Crystal  Space group  System  Theory  Remark  Result
monoclinic HfO2  -  pair made of Ca incorporated on the Hf sublattice and a Cu interstitial defect, charge -1  DFT (r2SCAN)  -  Bader charge of O (one atom 1.6 Å from the defect's centre) -1.26 e; Bader charge of O (one atom 1.7 Å from the defect's centre) -1.29 e; Bader charge of O (one atom 2.5 Å from the defect's centre) -1.29 e; Bader charge of O (one atom 2.7 Å from the defect's centre) -1.35 e; Bader charge of O (one atom 2.9 Å from the defect's centre) -1.35 e; Bader charge of O (one atom 3.0 Å from the defect's centre, the lower in value of 2 sorts there) -1.37 e
zinc-blende GaP  -  pair made of N incorporated on the P sublattice and a H interstitial defect, charge 0, spin 1/2, about C3v symmetry, nucleus: P with 4 Ga at 2.36 Å, 9.97 Å from the atom with the most spin, mean of 3 alike  PBEsol on HSE06 geometries  the isotropic part lacks core polarization; in a test radical the isotropic part was over 25% off the all-electron value  isotropic ³¹P hyperfine coupling a 9.46 MHz; axial ³¹P hyperfine coupling b (A∥ = a + 2b) 0.22 MHz
gaseous SeF5  -  name: selenium pentafluoride  binary-encounter-Bethe (BEB) theory on G0W0 levels//ωB97X-D3(BJ)  not checked against measurements  total electron-impact ionization cross section at 15 eV 0.0592 Å²; total electron-impact ionization cross section at 20 eV 0.973 Å²; total electron-impact ionization cross section at 30 eV 3.65 Å²; total electron-impact ionization cross section at 50 eV 6.73 Å²; total electron-impact ionization cross section at 70 eV 8.11 Å²; total electron-impact ionization cross section at 100 eV 8.79 Å²
amorphous CaMgSi2O6  -  reaction Mg-O + NH3 → Mg-NH2 + H-O of one molecule with one Mg-O bond, at one 1.99 Å bond picked as typical, with the attacked Mg bonded to 5 O, and the leaving O to 1 Si, 1 Mg and 1 Ca at angles of 101° and 114° to the bond, at the transition state  r2SCAN+rVV10  a learned potential made the glass; other bonds change too; the product is barely a minimum  imaginary wavenumber with the rest of the glass held still 62 cm-1; distance from the attacked Mg to the leaving O 2.81 Å; distance from the attacked Mg to the molecule's N 2.10 Å; distance from the molecule's N to the transferred H 1.54 Å; distance from the leaving O to the transferred H 1.07 Å
F on O's site in amorphous In-Ga-Zn oxide (In:Ga:Zn = 1:3:2)  -  at an O site originally bonded to Ga at 1.82 Å, Zn at 1.99 Å, Zn at 2.00 Å, Zn at 2.02 Å  hybrid DFT (HSE06)  a learned potential made the glass; not checked against measurements; one site in one model  Fermi level, counted upwards from the conduction band minimum, at which the ion takes two electrons and parts into a neutral O vacancy and a distant ion (charge +1) 0.33 eV
LaF3 (0001) surface  -  ligand transfer F* + SiHCl3 → Cl* + SiHFCl2, which hands Cl to a top La atom (originally bonded to 9 F), 1.33 nm² cell  transition-state theory on RPBE//r2SCAN+rVV10  r2SCAN+rVV10 missed its lab check on barriers; a higher saddle may lie on the way; other bonds change too  log10 of the rate of crossing the barrier in s⁻¹ (from the gas at 1 Torr, per free site, 150 °C) -6.5; log10 of the rate of crossing the barrier in s⁻¹ (from the gas at 1 Torr, per free site, 250 °C) -5.1; log10 of the rate of crossing the barrier in s⁻¹ (from the gas at 1 Torr, per free site, 350 °C) -4.1
reaction of Sc(NH2)2Br with NH3 to form Sc(NH2)3 and HBr in the gas phase  -  -  ωB97X-D3(BJ)  -  Sc-Br distance (reacting bond in the first reactant) 2.48 Å; Sc-Br Mayer bond order (reacting bond in the first reactant) 0.94; Hirshfeld charge on the Sc in the first reactant 0.71 e; H-N distance (reacting bond in the second reactant) 1.01 Å; H-N Mayer bond order (reacting bond in the second reactant) 1.00
hexagonal La2O3  P-3m1  interstitial O next to interstitial O, charge -1, spin 1/2, about C1 symmetry, nucleus: O with 1 O at 1.44 Å and 4 La at 2.47 to 3.11 Å, part of the defect, 4.31 Å from the atom with the most spin  PBEsol on HSE06 geometries  this charge is never the stable one  isotropic ¹⁷O hyperfine coupling a -1.07 MHz; axial ¹⁷O hyperfine coupling b (A∥ = a + 2b) 0.52 MHz; quadrupole coupling eQVzz/h of ¹⁷O -16.8 MHz; net spin on the atom (in its Voronoi cell) 0.005 electrons
gaseous SbMe2(NCO)  -  name: (isocyanato)dimethylantimony  G0W0@ωB97X-D3(BJ)//ωB97X-D3(BJ)  -  binding energy of occupied level 1 (counted from the highest, with levels of like energy grouped) 9.2 eV
w-AlN  -  pair made of Ga incorporated on the Al sublattice and Li incorporated on the Al sublattice, charge 0, spin 1, about Cs symmetry, nucleus: N with 3 Al at 1.83 to 1.86 Å and 1 Li at 1.90 Å, 3.4 Å from the atom with the most spin, mean of 2 alike  r2SCAN on HSE06 geometries  in a test radical the isotropic part was over 25% off the all-electron value  isotropic ¹⁴N hyperfine coupling a 4.24 MHz; axial ¹⁴N hyperfine coupling b (A∥ = a + 2b) 2.52 MHz
ZB InP  -  In-on-P antisite defect, charge +2, spin 1, about C3v symmetry, nucleus: P with 4 In at 2.54 to 2.59 Å, 3.99 Å from the atom with the most spin, mean of 3 alike  hybrid DFT (HSE06)  the ground state is unsure; the isotropic part lacks core polarization  isotropic ³¹P hyperfine coupling a 23.1 MHz; axial ³¹P hyperfine coupling b (A∥ = a + 2b) 8.36 MHz
β-Si3N4  P63/m  Sr incorporated on the Si sublattice, charge -2, Sr relaxed off the site, like an interstitial beside a vacancy, no free-carrier scattering, 1e20 defects/cm³, averaged over directions  r2SCAN + T-matrix and Boltzmann transport  this method missed its lab check on dopants that give free carriers; this method makes the pure crystal's conductivity far too high  lattice thermal conductivity at 300 K (with only the defect's mass change) 106 W/(m K)
amorphous indium gallium zinc oxide with an atomic ratio of In:Ga:Zn = 3:2:1  -  O atom (neighbours Zn at 1.90 Å (which has 4 O), In at 2.08 Å (5 O), In at 2.10 Å (6 O)), defect-free, quenched sample 6  DFT (r2SCAN)  not checked against measurements; a learned potential made the glass  initial-state O 1s binding-energy shift (relative to its element's mean in the defect-free film) -0.81 eV
cristobalite-like GeSe2  I-42d  Au interstitial defect  DD-RSH-CAM  a lower state may be missing; a further charge may be stable; this method missed its lab check  highest stable charge 1 e; lowest stable charge 0.00 e
amorphous SiO2 surface model (OH coverage = 4.1 nm⁻²)  -  band of the C-C stretch of CH3 bonded to C (mixed with the N-C stretch of CH2 bonded to C and N; the lower in wavenumber of 2 such; one mode per cell) at the reacting site before the step O-H* + (O)2Hf(NEtMe)2* → (O)3Hf(NEtMe)* + HNEtMe (earlier: Hf(NEtMe)4 binds at O-H and loses NEtMe as HNEtMe, then the grafted group loses NEtMe as HNEtMe to another O-H), 1.5 nm² cell  rev-vdW-DF2  one small patch, and a learned potential made the glass  mean length of the stretching bonds 1.530 Å
NbSi2  P6222  Y incorporated on the Nb sublattice  RPBE on r2SCAN geometries  not checked against measurements  solution energy (against bulk Y and bulk Nb) 1.70 eV
Al(CH3)2I(ads) → Al(CH3)2(ads) + I(ads) on Al/Cu-terminated η2-CuAl(001) in the b < c < a axis setting  -  -  rev-vdW-DF2  this method puts whole depositions too far uphill  reaction energy (each species adsorbed separately) 0.04 eV
pseudomorphic Al0.25Ga0.75N/GaN(0001)  -  Ga atom (bonded to 3 N at 1.86 to 1.87 Å; 2.4 Å from the defect's centre; 4.3 Å into the GaN from the interface at the N face (000-1) of GaN) at an N vacancy (charge +3; 3.6 Å into the GaN from the interface at the N face (000-1) of GaN) in a stack  r2SCAN ΔSCF on HSE06 geometries  atoms' shifts narrowly missed their lab check; one small model of the interface; the alloy is an ordered stand-in  core-level Ga 2p binding-energy shift (relative to the mean line inside the GaN without the defect) 1.75 eV
freestanding monolayer h-BN  -  one impact of a neutral 5 eV H atom, incident along the normal, aimed at a point 0.1 Å from the highest B atom, on a line that passes 0.10 Å from B at the top and 1.38 Å from N at the top, slab at 0 K, depths below the host's highest atom, negative above it  r2SCAN molecular dynamics  one trajectory, not a mean  kinetic energy of the slab (at 0.3 fs) 0.00 eV; kinetic energy of the slab (at 2.3 fs) 0.00 eV; kinetic energy of the slab (at 4.4 fs) 0.00 eV; kinetic energy of the slab (at 7 fs) 0.06 eV; kinetic energy of the slab (at 7.4 fs) 0.14 eV; kinetic energy of the slab (at 10.5 fs) 0.66 eV
Ge(100)-2×1 surface saturated with H–Ge–Ge–OH dimers, all oriented the same way within a row  -  surface O atom (bonded to H and Ge, and to Zn of the adsorbate; donating an H bond to O; level with the adsorbate-free surface's top heavy atom) beside reacted ZnEt2 (split into C2H6OZn (with OH from the slab, on O) and C2H5 (on Ge)), coverage 0.78 per nm²  r2SCAN ΔSCF on r2SCAN+rVV10 geometries  its lab check passed, but had no case like this; other products may be lower  core-level O 1s binding energy (from the vacuum level of the adsorbate-free surface, calibrated to one measured line) 536.47 eV
amorphous In-Zn mixed oxide with a molar In-to-Zn ratio of 1:2  -  O atom (bonded to 1 In and 3 Zn; 2.93 Å from the defect) at an O vacancy with one H 2.9 Å away (charge -1; as H on metal; the missing O was bonded to 1 In and 3 Zn; the metals nearest to the vacant site are Zn at 1.5 Å, Zn at 1.6 Å, Zn at 1.9 Å, In at 2.7 Å and In at 2.9 Å)  DFT (r2SCAN)  such values missed their lab check; a learned potential made the glass; metals trap two of the electrons, and in HSE06 such forms are almost never as stable as charge +1  quadrupole coupling C_Q of ¹⁷O 1.28 MHz; field-gradient asymmetry η 0.29
dissociation of adsorbed SiH3Cl into adsorbed SiH2Cl and H on F-covered, Si-terminated tetragonal WSi2(112) (16.9 F nm⁻²)  -  1.24 nm² cell  RPBE//rev-vdW-DF2  the layer has a lower arrangement that the search missed; the barrier may be too high, as the path starts above the reactants' lowest state; the surface itself rearranges; the layer rearranges into a higher form than its reference, and a lower one may exist; may include a further rebuilding of the surface  energy of the transition state relative to the gas-phase reactant 3.38 eV
interstitial Ga atom in densified a-SiO2  -  charge +1, mean over cells  r2SCAN+rVV10 on r2SCAN geometries  not checked against measurements; the glass is a bond-switching model  barrier to migrate 10 Å from its lowest site 1.61 eV
HfZrO4  Pc  pair made of La incorporated on the Hf sublattice and La incorporated on the Zr sublattice, an ordered alloy, in its lowest form at each charge  DD-r2SCAN  not checked against measurements  relaxation volume (charge 0) 29.0 Å³; slope of the formation energy with tensile biaxial strain in the (001) plane (charge 0) -530 meV/%; slope of the formation energy with tensile strain under uniaxial stress along [100] (charge 0) -136 meV/%